DFT results

Ba2HfZrF12 (space group C222) by HSE06 => calculated Eg 8.86 eV
Cd3Al2P4 (space group C2/c) by PBEsol (remark: doubtful) => static εr 19.3
BaSrHfS4 (space group Cmmm), ε_biax = -0.5% in the (001) plane by PBEsol (remark: doubtful) => hole conductivity effective mass (directional harmonic mean) 0.822 m0
CsScS2 (space group P63/mmc), on the lattice of CsTmS2 by MACE-MPA-0 (machine-learned potential) => arithmetic mean of the Voigt and Reuss shear moduli 21.60 GPa, E_VRH 52.72 GPa, elastic stiffness constant C11 61.82 GPa, elastic stiffness constant C12 18.65 GPa, elastic stiffness constant C13 11.57 GPa, elastic stiffness constant C33 76.27 GPa
In2Ga2ZnCuO8 (space group Pm), +2% [010] uniaxial strain, lateral dimensions fixed by HSE06 => maximum atom-resolved spin moment 0.771 μB
IrCo4Ag (space group P3m1) by HSE06 => calculated Eg 0.00 eV
Al2Ga2SnO8 (space group C2/m) by r2SCAN => density 5.028 g/cm^3, average nearest-neighbor distance 1.841 angstrom, a-axis length 11.97 angstrom, b-axis lattice constant 3.060 angstrom, lattice constant c 9.480 angstrom, β angle of the conventional unit cell 123.1 deg
Al6P3AsSb2 (space group P3m1) by PET-MAD-S 1.6 (machine-learned potential) => elastic stiffness constant C44 34.14 GPa, VRH Poisson's ratio 0.264, empirical Vickers hardness estimate 5.610 GPa, vL (polycrystal) 5.880 km s⁻¹, speed of sound (shear waves, polycrystal) 3.332 km s⁻¹, θD from elastic constants 384.0 K